Within DFT (PBEsol), Al at the B position in trigonal lanthanum nickel boride (LaNi4B) (P-31m) (1 in 6) is found to have an electronic density of states near the Fermi level (within about 0.4 eV) of 0.599 states/eV per atom.
a tetragonal intermetallic MgInSnBi(110) slab (P4mm) (9.7 Å film) was studied in DFT (PBEsol), where its computed electronic band gap equals 0.00 eV.